When O vacancy decorated with 2 F atoms near the amorphous HfO2/amorphous In3GaZn2O8 interface (6.4 Å into the amorphous In3GaZn2O8 from interface 1) is calculated with HISS (remark: one site in one model; shallow levels aren't counted), the Fermi-level-independent charge state in the band gap of amorphous In3GaZn2O8 is 0.00 e. We ran r2SCAN ΔSCF on a Zn atom (neighbours O at 1.93, 1.94, 2.04 and 2.08 Å; nearest metal Zn at 2.90 Å; 2.61 Å from the defect) at interstitial H (charge +1; as a hydroxyl; nearest metals Zn at 2.3 Å, Ga at 2.5 Å, Zn at 2.6 Å, Ga at 2.7 Å and Zn at 3.4 Å) in amorphous InGaZnO4 (remark: not checked against measurements; a learned potential made the glass; without the cell's charged background, about 0.2 eV higher per unit of positive charge) and found that its Zn 2p binding energy relative to the average for zinc in the defect-free film is 0.41 eV. We ran r2SCAN on Al-terminated CsCl-type NiAl(100) with one adsorbed O atom per cell (131 Å² surface cell) and found that its average interfacial Al-O bond length (added atoms to substrate) is 1.75 angstrom. We ran HSE06 on Zn incorporated on the Al sublattice (ZnAl) in sapphire (alumina) (charge 0, spin 1/2, about C1 symmetry, nucleus: O with 3 Al at 1.85 to 1.96 Å and 1 Zn at 1.92 Å, 3.94 Å from the atom with the most spin) and found that its ¹⁷O principal hyperfine coupling constant (smallest in magnitude) is 2.50 MHz, its intermediate-magnitude principal value of the ¹⁷O hyperfine tensor is 2.61 MHz, its principal component of A(¹⁷O) with the largest absolute value is -85.2 MHz and its core-polarization contribution to the ¹⁷O isotropic hyperfine coupling constant is 24.4 MHz. We ran PBEsol on r2SCAN+rVV10 geometries on a free-standing (001)-oriented anatase TiO2 film (I41/amd, 6 cation layers thick) (2×2 cell, with 6 HF taken up on each face per 57 Å² cell) (remark: not checked against measurements; these methods wrongly put other TiO2 phases below rutile) and found that its energy with respect to bulk rutile (P42/mnm) and gas-phase HF at 0 K is -419.9 meV per cation and its total energy of the uncleaved crystal relative to that of bulk rutile (space group P42/mnm) is -63.4 meV per cation. When a shorted capacitor of tetragonal (P4mm) BaTiO3 (001) between Rh-ended RhAl(001) electrodes (16 cation planes thick, ending in TiO2 below and BaO above, CsCl-type RhAl strained to fit the film, abrupt single-domain model, polarized toward the top interface, reached by spontaneous reversal from the opposite polarity) is calculated with r2SCAN+rVV10 (remark: not checked against measurements; the electrode is strained by up to 5.7%), the E⊥ in the film (normal to the film plane, negative if opposing P) is 0.5 MV/cm. When Si2H6* → 2 SiH3* on (CH3)3CN-precovered Mo(110) (2.9 (CH3)3CN/nm²) (1.75 nm² cell) is calculated with harmonic transition-state theory on r2SCAN+rVV10//rev-vdW-DF2 (remark: the same calculation in rev-vdW-DF2 missed its lab check on clean surfaces' barriers; the path may rise further; any barrier to entering the layer is left out; only an estimate, as no saddle converged), the log10 γ (reaction probability per gas-phase collision with the surface, no blocking by the layer, 300 °C) is -3.8. When an In atom (bonded to 6 O; 3.74 Å from the defect) at interstitial H (charge +1; as a hydroxyl; nearest metals Zn at 2.5 Å, Zn at 2.5 Å, Zn at 2.5 Å, Zn at 2.6 Å and Zn at 2.7 Å) in a-InZnO (In:Zn = 1:3) is calculated with LAK on r2SCAN geometries (remark: such values missed their lab check, which had only other elements; a learned potential made the glass), the C_Q(¹¹⁵In) is -203 MHz. We ran optB88-vdW//rev-vdW-DF2 on a (101)-oriented surface of titanium monosilicide (space group No. 62) (outer planes as cut: TiSi/Ti/Ti/TiSi at depths of 0.0/1.0/1.4/2.4 Å, axes: 6.5 × 3.6 × 5.0 Å) (remark: not checked against measurements) and found that its surface energy per unit area (at mid-range chemical potentials) is 2.87 J/m2. When the Ta interstitial (Ta_i) in HZO (space group No. 7) (an ordered alloy, in the lowest form on its migration path) is calculated with r2SCAN (remark: a rival form or path lies close; not checked against measurements), the relaxation volume for q = +2, EF at the VBM is 18.6 Å^3 and the relaxation volume in charge state +2 with the Fermi level at the conduction band minimum is 22.8 Å^3. When interstitial H in amorphous Ga-Zn oxide (Ga:Zn = 5:1) (174-atom sample no. 3, Fermi level at the conduction band minimum, against ½H2) is calculated with HSE06 (relaxed in HSE06) (remark: a learned potential made the glass; not checked against measurements; includes a lasting rearrangement of the glass), the minimum E_form over sites (q = -1, hydroxyl next to 2 trapped electrons) is 0.17 eV. We ran harmonic transition-state theory on r2SCAN+rVV10//rev-vdW-DF2 on the reaction Ru(acac)2(CO)2* → Ru(CH3C(O)CHC(CH2)O)(acac)(CO)2* + H* on Ru(0001) precovered with 1.3 acac per nm² (1.59 nm² cell, acac: acetylacetonate) (remark: the same calculation in rev-vdW-DF2 missed its lab check on clean surfaces' barriers; the barrier may be too high, as the path starts above the reactants' lowest state; any barrier to entering the layer is left out; may be too fast, as any rise to the separated fragments isn't counted) and found that its log10 γ (reaction probability per gas-phase collision with the surface, no blocking by the layer, 300 °C) is 0.0. We ran ωB97M-V//ωB97X-D3(BJ) on the gas-phase ligand exchange TiF4 + Zn(C2H5)2 → Ti(C2H5)F3 + Zn(C2H5)F and found that its Eckart κ(T) for the highest transition state at T = 100 °C is 1, its Eckart κ(T) for the highest transition state at T = 200 °C is 1, its Eckart κ(T) for the highest transition state at T = 300 °C is 1 and its Eckart κ(T) for the highest transition state at T = 400 °C is 1. When one impact of a neutral 25 eV Ar atom on restructured a-Si3N4 with NH2 and NH (incident along the normal, aimed at a point 0.1 Å from the highest Si atom, on a line that passes 0.60 Å from H 0.7 Å above the top and 0.66 Å from N at the top, slab at 0 K) is calculated with RPBE on r2SCAN geometries (remark: not checked against measurements; a longer run might end differently; one trajectory, not a mean; a learned potential made the glass), the reaction energy for initial slab + free projectile → relaxed slab + outgoing species at rest is 3.13 eV. When the gas-phase reaction W(CO)5(N2) → W(CO)5 + N2 is calculated with PBE0-D3(BJ), the R(W-N_LG) in the reactant, LG = leaving group is 2.115 angstrom, the summed Wiberg-Mayer bond order to the departing ligand is 0.49, the relaxed stretching force constant of the bond being broken is 155 N/m, the Bader charge of the leaving ligand in the reactant is -0.19 e and the vertical electronic dissociation energy (unrelaxed fragments) is 118 kJ/mol. When the ligand redistribution ReF6(g) + Si2H6(g) → ReHF5(g) + SiH3SiH2F(g) is calculated with r2SCAN-D4//ωB97X-D3(BJ) (remark: not checked against measurements; strong spin-orbit coupling is left out), the ΔH of reaction at 298 K is -11.8 kJ/mol.